Calculated properties

YOsGe3 in I4mm | optB88-vdW+U | density of states within about 0.2 eV of the Fermi level: 0.358 states/eV per atom